First-principles data

We ran PET-OMat-S (machine-learned potential) on RuNi2Cu2 (I4/mmm) and found that its GH is 65.71 GPa, its E_Hill is 176.5 GPa, its elastic stiffness coefficient c11 is 280.0 GPa, its elastic stiffness coefficient c12 is 144.1 GPa, its elastic stiffness coefficient c13 is 157.0 GPa and its elastic stiffness coefficient c33 is 222.4 GPa.

When AgLi4I5 (R-3m) is calculated with PET-MAD-S 1.6 (machine-learned potential), the lowest optical-branch frequency at the BZ center (negative for an imaginary mode) is 29.50 cm-1.

We ran r2SCAN on tetragonal potassium hexabromotellurate(IV) (remark: doubtful) and found that its hole eff. mass (directional harmonic avg.) is 2.453 m_e.

When theta-Al2Cu (I4/mcm) is calculated with LDA (VWN), the DOS near EF (about ±0.2 eV) is 0.348 states/eV per atom.

We ran LDA on PtZrSi (F-43m) and found that its enthalpy of formation is -1.1 eV atom⁻¹.

We ran PBEsol on Ir2MoTa (P4/mmm) and found that its lowest optical-branch frequency at the BZ center (negative for an imaginary mode) is 100.4 cm-1.

When TiAl2PbO6 (I-42m) (under 5 GPa pressure) is calculated with AM05, the conduction-band effective mass is 1.42 m_e.

When Ge2InNbO6 (Amm2) is calculated with SevenNet-0 (machine-learned potential), the lowest optical-branch frequency at the BZ center (negative for an imaginary mode) is 66.04 cm-1.

We ran PET-OMat-S (machine-learned potential) on Nb2TiWO8 (Pm) (uniaxial strain ∥ [001]: +1%) and found that its cell volume per atom is 12 Å^3/atom.

When K2MgGeO4 (F-43m) (on the lattice of K2MgSnO4) is calculated with PBE, the calculated Eg^dir is 1.900 eV.

We ran PBE on Lu2YLaO6 (R32) (under 8 GPa pressure) and found that its hole eff. mass (directional harmonic avg.) is 0.921 m_e.

When NbRuSr2O6 (P4/mmm) (uniaxial strain ∥ [110]: -2%) is calculated with PW91, the DOS near EF (about ±0.2 eV) is 0.235 states/eV per atom and the maximum local spin moment is 0.858 μB.

When PbGa2 (P-3m1) (in the Al2Pb lattice) is calculated with PBEsol+D3(BJ), the DOS near EF (about ±0.2 eV) is 0.435 states/eV per atom and the average Fermi velocity is 13.45 10⁵ m/s.

Measurements on unstrained CoGa2O4 (spinel, Fd-3m) find an optical gap of 3.55 eV (single crystal, ellipsometry). When normal spinel cobalt gallate (in the MnGa2O4 lattice) is calculated with vdW-DF-cx, the calculated Eg is 0.6 eV.

When MoCrMg2O8 (Amm2) (uniaxial strain ∥ [100]: -0.75%) is calculated with LDA+U, the cell volume per atom is 12 Å^3/atom.

Experimentally, CdSe (hexagonal (α)) has a band gap of 1.7 eV (direct). We ran PBE+D3(BJ) on CdSe (Fm-3m) and found that its calculated Eg is 0.0 eV.

As measured, Cr (Im-3m) has a = 2.87 Å (bcc, 298 K) and a density of 7.1 g/cm³ (bcc). We ran PBE on bcc elemental chromium (remark: doubtful) and found that its unit-cell edge length a is 2.845 Å, its mass density is 7.500 g/cm³ and its mean nearest-neighbour distance is 2.464 Å.

When TaAlLa2O7 (Cmmm) is calculated with r2SCAN (remark: doubtful: it includes the strain energy of another functional's geometry), the enthalpy of formation is -3.0 eV atom⁻¹.

When HgLiP (F-43m) is calculated with PET-MAD-S 1.6+D3(BJ) (machine-learned potential), the lowest optical-branch frequency at the BZ center (negative for an imaginary mode) is 153.3 cm-1.

When Zn2MgO3 (Cmc2_1) is calculated with LDA (remark: doubtful: it includes the strain energy of another functional's geometry), the enthalpy of formation is -2.1 eV atom⁻¹.

We ran PBE on Pb4Hg3InNa8 (P-6m2) (+1.5% (0001) biaxial strain) and found that its ε⊥ (normal to the (0001) plane) is -0.469 %.

When NiCo2Si2 (P3m1) is calculated with PBE, the enthalpy of formation is -0.4 eV atom⁻¹.

We ran HSE06@PBE on Ga3P2N (Cc) (uniaxial strain ∥ [010]: -1.6%) and found that its calculated Eg^dir is 1.787 eV.

When AgKBr2 (P-3m1) (under 3 GPa pressure) is calculated with PBEsol, the cell volume per atom is 26 Å^3/atom.